{"formula": "LaSnBi", "sg": "Cmcm", "case": "(021) surface", "xc": "r2SCAN", "adsorption energy of whole H2 in r2SCAN [eV]": -0.16}
{"formula": "Zr2Tc(001) surface", "sg": "Cmcm, #63", "xc": "r2SCAN", "adsorption energy of whole H2 in r2SCAN [eV]": -0.21}
{"formula": "SrMo5O8(011) surface", "sg": "P21/c, #14", "xc": "r2SCAN", "adsorption energy of whole H2 in r2SCAN [eV]": -0.17}
{"formula": "TiSnO4(010) surface", "sg": "Cmmm, #65", "xc": "r2SCAN", "adsorption energy of whole H2 in r2SCAN [eV]": -0.17}
{"formula": "Ti2CAs(10-10) surface", "sg": "P63/mmc, #194", "xc": "r2SCAN", "adsorption energy of whole H2 in r2SCAN [eV]": -0.16}
{"formula": "Zr4Al2S", "sg": "R-3m", "case": "(01-15) surface", "xc": "r2SCAN", "adsorption energy of whole H2 in r2SCAN [eV]": -0.24}
{"formula": "Ca6BiO8(100) surface", "sg": "Fm-3m, #225", "xc": "r2SCAN", "adsorption energy of whole H2 in r2SCAN [eV]": -0.07}
{"formula": "Cu3Mo2O9(121) surface", "sg": "P-1, #2", "xc": "r2SCAN", "adsorption energy of whole H2 in r2SCAN [eV]": -0.10}
{"formula": "ScZr3(20-21) surface", "sg": "P63/mmc, #194", "xc": "r2SCAN", "adsorption energy of whole H2 in r2SCAN [eV]": -0.19}
{"formula": "Ta11Al4", "sg": "P2/m", "case": "(10-1) surface", "xc": "r2SCAN", "adsorption energy of whole H2 in r2SCAN [eV]": -0.62}
{"formula": "NiGaAlO4(001) surface", "sg": "Imma, #74", "xc": "r2SCAN", "adsorption energy of whole H2 in r2SCAN [eV]": -0.36}
{"formula": "FeCo8(301) surface", "sg": "I4/mmm, #139", "xc": "r2SCAN", "adsorption energy of whole H2 in r2SCAN [eV]": -0.32}